Simulation summary

| compound | space group | theory | result |
|---|---|---|---|
| Na4B2O5 | C2/c, monoclinic | HSE | theoretical band gap 5.67 eV |
| VMn7C | P4/mmm | r²SCAN | bulk modulus 106 GPa |
| Ag2CdGeO4 | C2/c, monoclinic | r²SCAN | density 7.27 g/cm³; energy above competing phases 3 meV/atom; cohesive energy 3.84 eV/atom |
| LaScHfO5 | P2_1/c, monoclinic | r²SCAN | theoretical least direct gap 4.46 eV |